Calculated properties

r2SCAN run on Co2Y2O7 (Fd-3m), (111) facet (remark: may be polar) finished: E_surf = 1.2 J/m²
r2SCAN+rVV10 run on ZrPbTl2Se4 (C2/c), (221) facet finished: E_surf = 0.4 J/m²
r2SCAN run on Mo3Nb4Ti (Pmmm), (011) facet finished: E_surf = 2.7 J/m²
r2SCAN run on Hg2SnSiAs4 (I-4), (211) surface finished: E_surf = 0.5 J/m²
r2SCAN+rVV10 run on wurtz-stannite CdCu2SiSe4, (120) facet finished: E_surf = 0.4 J/m²
r2SCAN run on Al6Zn3Ca2 (P-62m), (11-21) facet finished: E_surf = 1.0 J/m²
r2SCAN run on La2SrSe4 (I-42d), (100) facet finished: E_surf = 0.6 J/m²
r2SCAN run on Ba2MgGe2O7 (P-421m), (102) surface finished: E_surf = 1.0 J/m²
r2SCAN run on Ru3Ba2O10 (C2/m), (11-1) facet finished: E_surf = 0.7 J/m²
r2SCAN run on Ti4SiC2 (Cmcm), (130) facet finished: E_surf = 2.0 J/m²
r2SCAN run on InZr3C2 MAX phase, (20-21) facet finished: E_surf = 2.0 J/m²
r2SCAN run on In8CoSc2 (P4/mmm), (001) facet, non-spin-polarized finished: E_surf = 0.8 J/m²
r2SCAN+rVV10 run on Cd5Na7 (C2/m), (100) facet finished: E_surf = 0.4 J/m²
r2SCAN+rVV10 run on Cd2SiS4 (I-42m), (100) facet finished: E_surf = 0.5 J/m²
r2SCAN run on MnP-type RhSi, (010) facet finished: E_surf = 1.9 J/m²
r2SCAN run on Co4Mg9La11 (Cmmm), (130) facet finished: E_surf = 0.8 J/m²
r2SCAN+rVV10 run on Sn2Sr5As6 (Pbam), (100) facet, terminated at a different atomic plane (remark: may be polar) finished: E_surf = 0.8 J/m²
r2SCAN run on InZn2AgPo4 (I-42m), (110) facet finished: E_surf = 0.2 J/m²
r2SCAN run on In2GeTe (I-42d), (211) facet finished: E_surf = 0.5 J/m²
r2SCAN run on OsLi4H6 (R-3c), (11-20) facet finished: E_surf = 0.5 J/m²
r2SCAN run on Sn3Sc7N2 (I4/mmm), (001) facet finished: E_surf = 0.7 J/m²
r2SCAN+rVV10 run on La2CaTe4 (I-42d), (112) facet finished: E_surf = 0.6 J/m²
r2SCAN run on Be2ZnBaO4 (P-62c), (10-10) facet finished: E_surf = 1.1 J/m²
r2SCAN run on Pd5Fe4 (I4/mmm), (100) facet finished: E_surf = 1.9 J/m²
r2SCAN run on InPt7 (Fm-3m), (110) facet finished: E_surf = 1.7 J/m²
r2SCAN run on Zn2Au4Ag5 (P-1), (021) facet finished: E_surf = 0.9 J/m²
r2SCAN run on La3CS2 (C2/m), (10-1) facet finished: E_surf = 0.6 J/m²
r2SCAN run on Fe4LuB (P6/mmm), (0001) facet finished: E_surf = 2.5 J/m²
r2SCAN run on SrSiTeO6 (P312), (10-11) facet (remark: may be polar) finished: E_surf = 1.1 J/m²
r2SCAN run on tau-AlMn (P4/mmm), (201) facet finished: E_surf = 1.8 J/m²
r2SCAN run on In3Nb12Ta (Fm-3), (211) facet finished: E_surf = 2.2 J/m²
r2SCAN run on Mg3SeS2 (Cc), (101) facet finished: E_surf = 0.6 J/m²